DFT results

glassy AlOF, ligand transfer F* + B(CH3)3 → CH3* + BF(CH3)2, which hands CH3 to a top Al atom (originally bonded to 4 F and 2 O), A = 1.39 nm² per surface cell
functional: r2SCAN+rVV10
remark: one site of one small amorphous model; the starting site has a lower form
C-Al separation at the saddle point (bond formed in the reaction): 2.06 Å
B-F separation at the saddle point (bond formed in the reaction): 1.60 Å
B-C separation at the saddle point (bond broken in the reaction): 2.01 Å
lower bound for the TS imaginary mode (magnitude): 234 cm-1